crystal, symmetry, method, result
Ti3AsS3, P6_3/m, DFT-r2SCAN, volume 20.0 A^3/atom
CsPt4Ge4, I4/m, DFT-r2SCAN, compression modulus 99 GPa